DFT results

Si (Fd-3m), recoiling Si atom, bonded to 4 Si, 144-atom cell at 0 K, kicked along [-0.6 1 -0.49], 18° from pointing at a bonded neighbour, on a line that passes 0.7 Å from the Si atom 2.2 Å ahead by r2SCAN molecular dynamics (remark: not checked against measurements; may be too low, as the damage wasn't relaxed; from the kinematics of one head-on collision with a free atom) -> threshold Xe ion energy for any lasting displacement damage 23.6 eV, threshold electron energy for any lasting knock-on damage 153 keV